With PET-OMat-S (machine-learned potential), we obtain for Ta2Nb2WC5 (R-3m) a formation enthalpy of -0.42 eV/atom.
Calculations on Bi$_{3}$SeTe$_{2}$ (P-3m1) with r2SCAN+rVV10 (remark: doubtful: it includes the strain energy of another functional's geometry) yield a formation enthalpy of -0.25 eV/atom.
Calculations on AgAu$_{2}$Bi (P-6m2) with PET-OMat-S (machine-learned potential) yield a formation enthalpy of 0.05 eV/atom.
Calculations on Fe2SiO4 (Pnma) with PBE+U yield a formation enthalpy of -2.30 eV/atom. Experiment gives Fe2SiO4 (Pnma) a formation enthalpy of -1479.9 kJ/mol, or -2.1912 eV/atom (fayalite, 298 K).
Calculations on Ba$_{2}$Br$_{6}$Mg (P-3m1) with DFT (PBE) yield a formation enthalpy of -1.94 eV/atom.
With DFT (PBE), we obtain for BiLaO$_{6}$Sc$_{2}$ (P3m1) a formation enthalpy of -2.74 eV/atom.
Calculations on BaHfNbO$_{6}$Sr (P4/nmm) with AM05 (remark: doubtful: it includes the strain energy of another functional's geometry) yield a formation enthalpy of -3.20 eV/atom.
Calculations on AsIr (P6$_{3}$/mmc) with MACE-MPA-0 (machine-learned potential) yield a formation enthalpy of -0.13 eV/atom.